Computed values

According to r2SCAN+SOC, S substituting for As in LiRaAgAs2 (I-4m2) (1 in 10) (remark: doubtful: it includes the strain energy of another functional's geometry) has a substitution energy of -1.19 eV. According to r2SCAN+rVV10, a Mn-for-Ni substitution (MnNi) (next to 6 Co, 4 Cr and 2 Ni) in orthorhombic Ni3Co3Cr2 (Pmmm, orthorhombic) (1 in every 12 substituted) (remark: doubtful: it includes the strain energy of another functional's geometry) has a substitution energy of 0.57 eV. According to r2SCAN+SOC, a Sn-for-In substitution (SnIn) (4-fold site) in monoclinic In3Pd2Sr2 (C2/m, monoclinic) (1 in every 12 substituted) (remark: doubtful: it includes the strain energy of another functional's geometry) has a substitution energy of -0.20 eV. At the r2SCAN+rVV10 level, a Sn-for-vanadium substitution (Sn_V) in alpha-copper(II) orthovanadate (1 in every 4 substituted) (remark: doubtful: it includes the strain energy of another functional's geometry) shows a substitution energy of 5.06 eV. According to PBEsol, a Ti-for-Mo substitution (TiMo) in scheelite-type calcium molybdenum oxide (I4_1/a, tetragonal) (1 in every 8 substituted) has a substitution energy of 2.27 eV. At the HSE06 level, a Hg-for-Cd substitution (HgCd) (site 1 of 3) in monoclinic Cd3SbBr3 (Pm, monoclinic) (1 in every 12 substituted) shows a substitution energy of 0.54 eV. At the PBEsol+D3(BJ) level, a Sn-for-Ga substitution (SnGa) (site 1 of 2) in orthorhombic Al3Ga4P7 (Imm2, orthorhombic) (1 in every 8 substituted) (remark: doubtful: it includes the strain energy of another functional's geometry) shows a substitution energy of 1.48 eV. At the PET-MAD-S 1.6 (machine-learned potential) level, a Ga-for-Zn substitution (GaZn) (site 1 of 2) in triclinic Zn2Cd4STe5 (P1, triclinic) (1 in every 6 substituted) shows a substitution energy of 0.63 eV.